DFT results

Formula, Symmetry, Theory, Result
Ba2RhTaO6, P63/mmc, DFT (r2SCAN), "electrons per atom (filled shells, Ba 5p) 5.9; band centre from the valence band top (filled shells, Ba 5p) -12.06 eV; electrons per atom (filled shells, Rh 4d) 7.3; band centre from the valence band top (filled shells, Rh 4d) -2.56 eV; electrons per atom (filled shells, Ta 5d) 2.4; band centre from the valence band top (filled shells, Ta 5d) -5.18 eV"
Mg₆RuGa₂, P-62m, DFT (r2SCAN), "electrons per atom (filled shells, Ru 4d) 8.0; band centre from the Fermi level (filled shells, Ru 4d) -1.84 eV; electrons per atom (filled shells, Ga 4s) 1.6; band centre from the Fermi level (filled shells, Ga 4s) -6.00 eV; electrons per atom (filled shells, Ga 4p) 3.3; band centre from the Fermi level (filled shells, Ga 4p) -2.59 eV"
Ba₃Au₄Sn₄, Immm, DFT (r2SCAN), "electrons per atom (filled shells, Sn 5p) 3.2; band centre from the Fermi level (filled shells, Sn 5p) -2.38 eV"
Ba₂GaSe₄, P2₁/c, r²SCAN+rVV10, "electrons per atom (filled shells, Ba 5p) 6.0; band centre from the valence band top (filled shells, Ba 5p) -12.45 eV; electrons per atom (filled shells, Ga 4s) 1.0; band centre from the valence band top (filled shells, Ga 4s) -7.14 eV; electrons per atom (filled shells, Ga 4p) 1.8; electrons per atom (filled shells, Se 4p) 4.9"
CeCuAl, P-62m, DFT (r2SCAN), "electrons per atom (filled shells, Ce 5d) 2.5; band centre from the Fermi level (filled shells, Ce 5d) -2.15 eV; electrons per atom (filled shells, Ce 4f) 1.1; band centre from the Fermi level (filled shells, Ce 4f) -0.31 eV; electrons per atom (filled shells, Cu 3d) 9.6; band centre from the Fermi level (filled shells, Cu 3d) -3.54 eV"
LaCo₂Ga, R-3m, DFT (r2SCAN), "electrons per atom (filled shells, Ga 4s) 1.2; band centre from the Fermi level (filled shells, Ga 4s) -7.22 eV; electrons per atom (filled shells, Ga 4p) 2.7; band centre from the Fermi level (filled shells, Ga 4p) -2.75 eV"
HfZrP2, P-3m1, DFT (r2SCAN), "electrons per atom (filled shells, Hf 5d) 3.1; electrons per atom (filled shells, Zr 4d) 3.1; band centre from the Fermi level (filled shells, Zr 4d) -3.29 eV; electrons per atom (filled shells, P 3p) 3.8; band centre from the Fermi level (filled shells, P 3p) -4.04 eV"
NbZnGa, P4/nmm, DFT (r2SCAN), "electrons per atom (filled shells, Ga 4p) 2.7; band centre from the Fermi level (filled shells, Ga 4p) -3.51 eV"
Hf₄In₂CP, P-3m1, DFT (r2SCAN), "electrons per atom (filled shells, Hf 5d) 3.0; band centre from the Fermi level (filled shells, Hf 5d) -2.71 eV; electrons per atom (filled shells, In 5s) 1.2; band centre from the Fermi level (filled shells, In 5s) -5.41 eV; electrons per atom (filled shells, In 5p) 2.2; band centre from the Fermi level (filled shells, In 5p) -2.48 eV"
RbAuF4, I4/mcm, DFT (r2SCAN), "electrons per atom (filled shells, Rb 4p) 6.0; band centre from the valence band top (filled shells, Rb 4p) -7.30 eV; electrons per atom (filled shells, Au 5d) 8.6; band centre from the valence band top (filled shells, Au 5d) -2.61 eV; electrons per atom (filled shells, F 2p) 5.6; band centre from the valence band top (filled shells, F 2p) -2.54 eV"
MgRhTeO6, P-31c, DFT (r2SCAN), "electrons per atom (filled shells, Rh 4d) 7.0; band centre from the Fermi level (filled shells, Rh 4d) -3.11 eV; electrons per atom (filled shells, Te 5s) 0.8; band centre from the Fermi level (filled shells, Te 5s) -10.20 eV; electrons per atom (filled shells, Te 5p) 1.2; band centre from the Fermi level (filled shells, Te 5p) -6.42 eV"
La₆Ru₂Sn, C2/m, DFT (r2SCAN), "electrons per atom (filled shells, Sn 5s) 1.4; band centre from the Fermi level (filled shells, Sn 5s) -6.97 eV; electrons per atom (filled shells, Sn 5p) 2.9; band centre from the Fermi level (filled shells, Sn 5p) -1.64 eV"
La8Au2Al, Imm2, DFT (r2SCAN), "electrons per atom (filled shells, La 5d) 2.3; band centre from the Fermi level (filled shells, La 5d) -1.26 eV; electrons per atom (filled shells, La 4f) 0.1; band centre from the Fermi level (filled shells, La 4f) -1.05 eV; electrons per atom (filled shells, Au 5d) 9.5; band centre from the Fermi level (filled shells, Au 5d) -4.91 eV"
Ba₃ScRu₂O₉, P-3m1, DFT (r2SCAN), "electrons per atom (filled shells, O 2p) 5.0; band centre from the Fermi level (filled shells, O 2p) -3.59 eV"
Pb₂Ac₂O₇, Fd-3m, DFT (r2SCAN), "electrons per atom (filled shells, Ac 5f) 0.4; band centre from the valence band top (filled shells, Ac 5f) -1.69 eV; electrons per atom (filled shells, O 2p) 4.8; band centre from the valence band top (filled shells, O 2p) -1.64 eV"
Sr₃SnS₄, Pmmm, r²SCAN+rVV10, "electrons per atom (filled shells, Sn 5s) 1.9; band centre from the valence band top (filled shells, Sn 5s) -5.51 eV; electrons per atom (filled shells, Sn 5p) 1.6; electrons per atom (filled shells, S 3p) 5.2; band centre from the valence band top (filled shells, S 3p) -2.48 eV"
ScCoNi, Imma, DFT (r2SCAN), "electrons per atom (filled shells, Sc 3d) 2.0; band centre from the Fermi level (filled shells, Sc 3d) -2.31 eV; electrons per atom (filled shells, Co 3d) 7.8; band centre from the Fermi level (filled shells, Co 3d) -2.32 eV; electrons per atom (filled shells, Ni 3d) 8.8; band centre from the Fermi level (filled shells, Ni 3d) -2.26 eV"
YVO₃, C2/c, r²SCAN+U, "electrons per atom (filled shells, Y 4d) 1.2; band centre from the valence band top (filled shells, Y 4d) -4.80 eV; electrons per atom (filled shells, V 3d) 3.1; band centre from the valence band top (filled shells, V 3d) -2.55 eV; electrons per atom (filled shells, O 2p) 5.0; band centre from the valence band top (filled shells, O 2p) -4.31 eV"
PbSn₃Te₄, Pm-3m, r²SCAN+rVV10, "electrons per atom (filled shells, Pb 6s) 1.9; band centre from the valence band top (filled shells, Pb 6s) -8.40 eV; electrons per atom (filled shells, Pb 6p) 1.8; electrons per atom (filled shells, Sn 5s) 1.9; band centre from the valence band top (filled shells, Sn 5s) -6.72 eV; electrons per atom (filled shells, Sn 5p) 1.9"
C₁₆H₁₆CuN₂O₅, P-1, r²SCAN+rVV10, "electrons per atom (filled shells, N 2p) 3.5; band centre from the valence band top (filled shells, N 2p) -5.14 eV; electrons per atom (filled shells, H 1s) 0.6; band centre from the valence band top (filled shells, H 1s) -5.91 eV; electrons per atom (filled shells, Cu 3d) 9.3; band centre from the valence band top (filled shells, Cu 3d) -1.96 eV"
La18Co28In3, I4/mmm, DFT (r2SCAN), "electrons per atom (filled shells, In 5s) 1.2; band centre from the Fermi level (filled shells, In 5s) -5.15 eV; electrons per atom (filled shells, In 5p) 2.1; band centre from the Fermi level (filled shells, In 5p) -1.40 eV"
CePdAl, P-62m, DFT (r2SCAN), "electrons per atom (filled shells, Al 3p) 2.1; band centre from the Fermi level (filled shells, Al 3p) -2.32 eV"
NiC₂N₂H₄S₄, P2₁/c, r²SCAN+rVV10, "electrons per atom (filled shells, Ni 3d) 8.8; band centre from the valence band top (filled shells, Ni 3d) -1.08 eV; electrons per atom (filled shells, C 2p) 2.0; band centre from the valence band top (filled shells, C 2p) -6.27 eV; electrons per atom (filled shells, N 2p) 4.0; band centre from the valence band top (filled shells, N 2p) -7.58 eV"
Gd₂Sc₂Ge₂C, I4/mmm, DFT (r2SCAN), "electrons per atom (filled shells, Ge 4p) 3.3; band centre from the Fermi level (filled shells, Ge 4p) -2.05 eV; electrons per atom (filled shells, C 2p) 3.4; band centre from the Fermi level (filled shells, C 2p) -2.59 eV"
Ac2Ni2In, Cmmm, DFT (r2SCAN), "electrons per atom (filled shells, In 5s) 1.2; band centre from the Fermi level (filled shells, In 5s) -5.38 eV; electrons per atom (filled shells, In 5p) 1.9; band centre from the Fermi level (filled shells, In 5p) -1.81 eV"
BaPdIn₃, I4mm, DFT (r2SCAN), "electrons per atom (filled shells, Ba 5p) 6.0; band centre from the Fermi level (filled shells, Ba 5p) -13.64 eV; electrons per atom (filled shells, Pd 4d) 9.4; band centre from the Fermi level (filled shells, Pd 4d) -2.85 eV; electrons per atom (filled shells, In 5s) 1.2; band centre from the Fermi level (filled shells, In 5s) -5.26 eV"
C₅H₇I₃N₂, P-1, r²SCAN+rVV10, "electrons per atom (filled shells, I 5p) 5.2; band centre from the valence band top (filled shells, I 5p) -1.41 eV"
Ba2Ag2NiO2Se2, I4/mmm, DFT (r2SCAN), "electrons per atom (filled shells, O 2p) 5.3; band centre from the valence band top (filled shells, O 2p) -2.23 eV; electrons per atom (filled shells, Se 4p) 5.1; band centre from the valence band top (filled shells, Se 4p) -2.42 eV"
BaCu2Au9, I41/amd, DFT (r2SCAN), "electrons per atom (filled shells, Ba 5p) 6.0; band centre from the Fermi level (filled shells, Ba 5p) -13.57 eV; electrons per atom (filled shells, Cu 3d) 9.8; band centre from the Fermi level (filled shells, Cu 3d) -2.42 eV; electrons per atom (filled shells, Au 5d) 9.8; band centre from the Fermi level (filled shells, Au 5d) -4.47 eV"
La₃Rh₂AgIn₃, P-62m, DFT (r2SCAN), "electrons per atom (filled shells, La 5d) 2.1; band centre from the Fermi level (filled shells, La 5d) -2.15 eV; electrons per atom (filled shells, La 4f) 0.2; band centre from the Fermi level (filled shells, La 4f) -1.47 eV; electrons per atom (filled shells, Rh 4d) 8.4; band centre from the Fermi level (filled shells, Rh 4d) -2.08 eV"
K₂LaNpTe₄, P2/m, r²SCAN+rVV10, "electrons per atom (filled shells, K 3p) 6.0; band centre from the valence band top (filled shells, K 3p) -14.22 eV; electrons per atom (filled shells, La 5d) 1.8; electrons per atom (filled shells, La 4f) 0.2; band centre from the valence band top (filled shells, La 4f) -1.56 eV; electrons per atom (filled shells, Np 6d) 1.9"
LaRuBN, P4/nmm, DFT (r2SCAN), "electrons per atom (filled shells, B 2p) 2.0; band centre from the Fermi level (filled shells, B 2p) -4.20 eV; electrons per atom (filled shells, N 2p) 3.9; band centre from the Fermi level (filled shells, N 2p) -3.79 eV"